compound; space group; method; result
V3NiC; P21/m; DFT-r2SCAN; "V 3d PDOS per atom integrated over occupied states 3.9; centroid of the occupied V 3d PDOS (E_F = 0) -2.18 eV; Ni 3d PDOS per atom integrated over occupied states 8.8; centroid of the occupied Ni 3d PDOS (E_F = 0) -2.21 eV; C 2p PDOS per atom integrated over occupied states 3.3; centroid of the occupied C 2p PDOS (E_F = 0) -4.64 eV"
Mn2FeIr9; P4/mmm; DFT-r2SCAN; "Mn 3d PDOS per atom integrated over occupied states 5.6; centroid of the occupied Mn 3d PDOS (E_F = 0) -2.91 eV; Fe 3d PDOS per atom integrated over occupied states 6.5; centroid of the occupied Fe 3d PDOS (E_F = 0) -3.54 eV; Ir 5d PDOS per atom integrated over occupied states 7.9; centroid of the occupied Ir 5d PDOS (E_F = 0) -3.53 eV"
V4Cr2Ge3C3; C2/c; DFT-r2SCAN; "Ge 4p PDOS per atom integrated over occupied states 2.8; centroid of the occupied Ge 4p PDOS (E_F = 0) -3.94 eV; C 2p PDOS per atom integrated over occupied states 3.3; centroid of the occupied C 2p PDOS (E_F = 0) -4.71 eV"
Sr2Pt4Sn3Sb; P-4m2; DFT-r2SCAN; "Pt 5d PDOS per atom integrated over occupied states 9.2; centroid of the occupied Pt 5d PDOS (E_F = 0) -3.49 eV; Sn 5s PDOS per atom integrated over occupied states 1.5; centroid of the occupied Sn 5s PDOS (E_F = 0) -7.79 eV; Sn 5p PDOS per atom integrated over occupied states 2.9; centroid of the occupied Sn 5p PDOS (E_F = 0) -3.39 eV"
Ba8RhAu2In; P2/m; DFT-r2SCAN; "In 5s PDOS per atom integrated over occupied states 1.8; centroid of the occupied In 5s PDOS (E_F = 0) -5.07 eV; In 5p PDOS per atom integrated over occupied states 3.2; centroid of the occupied In 5p PDOS (E_F = 0) -0.83 eV"
MnIr4Al3; I4/mmm; DFT-r2SCAN; "Mn 3d PDOS per atom integrated over occupied states 5.5; centroid of the occupied Mn 3d PDOS (E_F = 0) -3.03 eV; Ir 5d PDOS per atom integrated over occupied states 8.2; centroid of the occupied Ir 5d PDOS (E_F = 0) -3.60 eV; Al 3p PDOS per atom integrated over occupied states 2.2; centroid of the occupied Al 3p PDOS (E_F = 0) -5.05 eV"
Y7BiSe5; Cmcm; r2SCAN+rVV10; "Y 4d PDOS per atom integrated over occupied states 2.2; Bi 6s PDOS per atom integrated over occupied states 1.6; centroid of the occupied Bi 6s PDOS (E_F = 0) -11.51 eV; Bi 6p PDOS per atom integrated over occupied states 3.7; centroid of the occupied Bi 6p PDOS (E_F = 0) -3.11 eV; Se 4p PDOS per atom integrated over occupied states 4.6"
LiCu3MnSe4; P-43m; DFT-r2SCAN; "Cu 3d PDOS per atom integrated over occupied states 9.7; centroid of the occupied Cu 3d PDOS (E_F = 0) -2.27 eV; Mn 3d PDOS per atom integrated over occupied states 5.5; centroid of the occupied Mn 3d PDOS (E_F = 0) -2.86 eV; Se 4p PDOS per atom integrated over occupied states 4.9; centroid of the occupied Se 4p PDOS (E_F = 0) -3.29 eV"
Mg6NiSn; P42cm; DFT-r2SCAN; "Ni 3d PDOS per atom integrated over occupied states 9.2; centroid of the occupied Ni 3d PDOS (E_F = 0) -1.86 eV; Sn 5s PDOS per atom integrated over occupied states 1.7; centroid of the occupied Sn 5s PDOS (E_F = 0) -8.05 eV; Sn 5p PDOS per atom integrated over occupied states 4.3; centroid of the occupied Sn 5p PDOS (E_F = 0) -3.09 eV"
AgVP2S6; P2/c; r2SCAN+rVV10; "Ag 4d PDOS per atom integrated over occupied states 9.9; DOS-weighted average of E − E_VBM over occupied Ag 4d states -2.76 eV; V 3d PDOS per atom integrated over occupied states 3.6; DOS-weighted average of E − E_VBM over occupied V 3d states -1.89 eV; P 3p PDOS per atom integrated over occupied states 2.9; S 3p PDOS per atom integrated over occupied states 4.5"
La3Pt3Al8; C2/m; DFT-r2SCAN; "La 5d PDOS per atom integrated over occupied states 2.4; centroid of the occupied La 5d PDOS (E_F = 0) -2.71 eV; La 4f PDOS per atom integrated over occupied states 0.2; centroid of the occupied La 4f PDOS (E_F = 0) -1.91 eV; Pt 5d PDOS per atom integrated over occupied states 9.0; centroid of the occupied Pt 5d PDOS (E_F = 0) -3.91 eV"
Ba6RhPtAu; P-31c; DFT-r2SCAN; "Ba 5p PDOS per atom integrated over occupied states 6.0; centroid of the occupied Ba 5p PDOS (E_F = 0) -14.12 eV; Rh 4d PDOS per atom integrated over occupied states 9.1; centroid of the occupied Rh 4d PDOS (E_F = 0) -1.70 eV; Pt 5d PDOS per atom integrated over occupied states 9.5; centroid of the occupied Pt 5d PDOS (E_F = 0) -2.91 eV"
NdPS; Pnma; DFT-r2SCAN; "Nd 5d PDOS per atom integrated over occupied states 1.9; P 3p PDOS per atom integrated over occupied states 3.5; S 3p PDOS per atom integrated over occupied states 4.7; DOS-weighted average of E − E_VBM over occupied S 3p states -2.63 eV"
SrLaAuTe3; Pnma; r2SCAN+rVV10; "La 5d PDOS per atom integrated over occupied states 2.0; La 4f PDOS per atom integrated over occupied states 0.2; DOS-weighted average of E − E_VBM over occupied La 4f states -1.33 eV; Au 5d PDOS per atom integrated over occupied states 9.8; DOS-weighted average of E − E_VBM over occupied Au 5d states -4.02 eV; Te 5s PDOS per atom integrated over occupied states 1.8"
Sr2CoO3Cl; P21/m; r2SCAN+U; "Co 3d PDOS per atom integrated over occupied states 6.9; DOS-weighted average of E − E_VBM over occupied Co 3d states -4.51 eV; O 2p PDOS per atom integrated over occupied states 5.2; DOS-weighted average of E − E_VBM over occupied O 2p states -2.24 eV; Cl 3p PDOS per atom integrated over occupied states 5.7; DOS-weighted average of E − E_VBM over occupied Cl 3p states -2.96 eV"
CaZnGa2Al; I-4m2; DFT-r2SCAN; "Al 3p PDOS per atom integrated over occupied states 2.4; centroid of the occupied Al 3p PDOS (E_F = 0) -3.94 eV"
Ba2ZnIn3Ga4; P-4m2; DFT-r2SCAN; "Ba 5p PDOS per atom integrated over occupied states 5.9; centroid of the occupied Ba 5p PDOS (E_F = 0) -13.79 eV; Zn 3d PDOS per atom integrated over occupied states 10; centroid of the occupied Zn 3d PDOS (E_F = 0) -7.27 eV; In 5s PDOS per atom integrated over occupied states 1.1; centroid of the occupied In 5s PDOS (E_F = 0) -5.93 eV"
RbCaInF6; Imma; DFT-r2SCAN; "Rb 4p PDOS per atom integrated over occupied states 6.0; DOS-weighted average of E − E_VBM over occupied Rb 4p states -7.68 eV; In 5s PDOS per atom integrated over occupied states 0.4; DOS-weighted average of E − E_VBM over occupied In 5s states -4.10 eV; In 5p PDOS per atom integrated over occupied states 0.5; DOS-weighted average of E − E_VBM over occupied In 5p states -2.36 eV"
Ti2Pd2InSb; I-42d; DFT-r2SCAN; "Ti 3d PDOS per atom integrated over occupied states 2.8; DOS-weighted average of E − E_VBM over occupied Ti 3d states -1.53 eV; Pd 4d PDOS per atom integrated over occupied states 9.2; DOS-weighted average of E − E_VBM over occupied Pd 4d states -3.99 eV; In 5s PDOS per atom integrated over occupied states 1.2; DOS-weighted average of E − E_VBM over occupied In 5s states -5.70 eV"
Ba6Se3SBr2; C2/m; r2SCAN+rVV10; "Ba 5p PDOS per atom integrated over occupied states 6.0; centroid of the occupied Ba 5p PDOS (E_F = 0) -14.85 eV; Se 4p PDOS per atom integrated over occupied states 5.4; centroid of the occupied Se 4p PDOS (E_F = 0) -3.83 eV; S 3p PDOS per atom integrated over occupied states 5.4; centroid of the occupied S 3p PDOS (E_F = 0) -3.92 eV"
NaSb(CO3)(SO4); P21; DFT-r2SCAN; "Sb 5s PDOS per atom integrated over occupied states 1.7; DOS-weighted average of E − E_VBM over occupied Sb 5s states -5.97 eV; Sb 5p PDOS per atom integrated over occupied states 1.5; DOS-weighted average of E − E_VBM over occupied Sb 5p states -3.95 eV; C 2p PDOS per atom integrated over occupied states 1.4; DOS-weighted average of E − E_VBM over occupied C 2p states -5.56 eV"
wurtz-stannite Li2CdGeO4; -; DFT-r2SCAN; "Cd 4d PDOS per atom integrated over occupied states 9.9; DOS-weighted average of E − E_VBM over occupied Cd 4d states -5.99 eV; Ge 4s PDOS per atom integrated over occupied states 0.5; DOS-weighted average of E − E_VBM over occupied Ge 4s states -6.09 eV; Ge 4p PDOS per atom integrated over occupied states 1.0; DOS-weighted average of E − E_VBM over occupied Ge 4p states -3.17 eV"
C8H12Cl4N4S2Zn; P-1; r2SCAN+rVV10; "H 1s PDOS per atom integrated over occupied states 0.5; DOS-weighted average of E − E_VBM over occupied H 1s states -6.61 eV; S 3p PDOS per atom integrated over occupied states 3.7; DOS-weighted average of E − E_VBM over occupied S 3p states -4.02 eV; Cl 3p PDOS per atom integrated over occupied states 5.7; DOS-weighted average of E − E_VBM over occupied Cl 3p states -1.99 eV"
La3CmO7; Cmcm; DFT-r2SCAN; "Cm 5f orbital occupancy per atom 6.8; mean energy of filled Cm 5f states referenced to the top of the valence band -2.54 eV; O 2p PDOS per atom integrated over occupied states 4.7; DOS-weighted average of E − E_VBM over occupied O 2p states -2.52 eV"
C6N3S2F4; C2/c; r2SCAN+rVV10; "F 2p PDOS per atom integrated over occupied states 5.0; DOS-weighted average of E − E_VBM over occupied F 2p states -7.48 eV"
Na4Ni7(PO4)6; Cm; r2SCAN+U; "Ni 3d PDOS per atom integrated over occupied states 8.2; DOS-weighted average of E − E_VBM over occupied Ni 3d states -2.52 eV; P 3p PDOS per atom integrated over occupied states 1.0; DOS-weighted average of E − E_VBM over occupied P 3p states -5.63 eV; O 2p PDOS per atom integrated over occupied states 5.1; DOS-weighted average of E − E_VBM over occupied O 2p states -3.41 eV"
MnAuSb2; Pm; DFT-r2SCAN; "Sb 5p PDOS per atom integrated over occupied states 3.6; centroid of the occupied Sb 5p PDOS (E_F = 0) -3.30 eV"
LaZrSn; P4/nmm; DFT-r2SCAN; "Sn 5s PDOS per atom integrated over occupied states 1.3; centroid of the occupied Sn 5s PDOS (E_F = 0) -7.18 eV; Sn 5p PDOS per atom integrated over occupied states 3.1; centroid of the occupied Sn 5p PDOS (E_F = 0) -1.85 eV"
SbNH3F6; C2/c; r2SCAN+rVV10; "Sb 5s PDOS per atom integrated over occupied states 0.6; DOS-weighted average of E − E_VBM over occupied Sb 5s states -6.60 eV; Sb 5p PDOS per atom integrated over occupied states 0.8; DOS-weighted average of E − E_VBM over occupied Sb 5p states -3.40 eV; N 2p PDOS per atom integrated over occupied states 3.7; DOS-weighted average of E − E_VBM over occupied N 2p states -5.99 eV"
Nb12MoSn3; Pmmm; DFT-r2SCAN; "Nb 4d PDOS per atom integrated over occupied states 4.3; centroid of the occupied Nb 4d PDOS (E_F = 0) -1.88 eV; Mo 4d PDOS per atom integrated over occupied states 5.2; centroid of the occupied Mo 4d PDOS (E_F = 0) -2.00 eV; Sn 5s PDOS per atom integrated over occupied states 1.2; centroid of the occupied Sn 5s PDOS (E_F = 0) -8.43 eV"
MgIn14Sn; Amm2; DFT-r2SCAN; "Sn 5p PDOS per atom integrated over occupied states 2.5; centroid of the occupied Sn 5p PDOS (E_F = 0) -2.94 eV"
Sc2Rh5B2As; P4/mbm; DFT-r2SCAN; "Sc 3d PDOS per atom integrated over occupied states 1.7; centroid of the occupied Sc 3d PDOS (E_F = 0) -3.22 eV; Rh 4d PDOS per atom integrated over occupied states 8.2; centroid of the occupied Rh 4d PDOS (E_F = 0) -3.50 eV; B 2p PDOS per atom integrated over occupied states 2.5; centroid of the occupied B 2p PDOS (E_F = 0) -4.70 eV"